DFT results

r²SCAN run on Ge2Si5C (Amm2, orthorhombic), H(i)⁰, relative to the pure elements, supercell of 32 atoms finished: E_form = -0.74 eV
HSE06+D3 run on VTe2H (R3m, rhombohedral), freestanding sheet, 2L finished: cleavage energy = 0.36 J m-2